1. elementary step MoO(OH)Cl$_{2}$* + * → MoOCl$_{2}$* + OH* on Mo(111): rev-vdW-DF2 (remark: this method missed its lab check) activation barrier from the adsorbed reactant 0.46 eV
2. reaction Ru(CH2CHCHCH2)(PhEt)* → Ru(cyclo[C(CH2CH2)CHCHCHCHCH])(CH2CHCHCH2)* + H* on Ru(10-15), PhEt: ethylbenzene: r2SCAN+rVV10//rev-vdW-DF2 (remark: the same calculation in rev-vdW-DF2 missed its lab check; DFT didn't follow the whole path; further bonds break past the saddle) activation barrier from the adsorbed reactant 0.69 eV, energy of the transition state relative to the gas-phase reactant -4.39 eV
3. reaction Ir(EtCp)(chd)* → Ir(cyclo[CH2CHCHCHCHCH])(EtCp)* + H* on Ir(211), chd: 1,3-cyclohexadiene: RPBE//rev-vdW-DF2 (remark: DFT didn't follow the whole path) activation barrier from the adsorbed reactant 0.12 eV, energy of the transition state relative to the gas-phase reactant -1.80 eV
4. CH$_{2}$CHCHCO* → CHCHCHCO* + H* on Rh(211): r2SCAN+rVV10//rev-vdW-DF2 (remark: the same calculation in rev-vdW-DF2 missed its lab check; the slab's lower magnetic state isn't used) activation barrier from the adsorbed reactant 0.55 eV, energy of the transition state relative to the gas-phase reactant -3.11 eV
5. cleavage of one Al–F bond in adsorbed Al(N(CH$_{3}$)$_{2}$)F$_{2}$ to give adsorbed Al(N(CH$_{3}$)$_{2}$)F and F on Al-terminated RuAl(100): r2SCAN+rVV10//rev-vdW-DF2 (remark: the same calculation in rev-vdW-DF2 missed its lab check) activation barrier from the adsorbed reactant 1.34 eV, energy of the transition state relative to the gas-phase reactant -1.90 eV